Computed values

crystal & space group & case & method & remark & number of broken bonds per unit area [per nm²] & P-wave modulus perpendicular to the plane [GPa] \\
\hline
FeAl & Pm$\bar{3}$m, #221 & mode I cleavage on (211), separated between two adjacent mixed Fe–Al layers, originally 1.16 Å apart & r2SCAN & a lower, probably false magnetic state was set aside & 81.0 & 387 \\